Simulation summary

Within transition-state theory on HSE06-D3(BJ)//r2SCAN+rVV10, MoO2Cl2 adsorbed on a full inhibitor layer of CF3C2H4SH (bound by CF3C2H4SH + NH2* → C3H4SF3* + NH3; 3.4 per nm²), less one molecule per cell, on NH2/NH-terminated amorphous Si3N4 (4.3 NH2/nm², 4.3 NH/nm²) (at a gas pressure of 10 Pa, in a 1.16 nm² simulation cell) (remark: not checked against measurements; one patch of a glass that a learned potential made; the reference layer relaxed to a lower form; the slab has a lower form; with estimated vibrations) is found to have a log10 of the equilibrium fractional coverage of the molecular (non-dissociated) precursor state at 400 °C, ignoring its reactions of -7.1.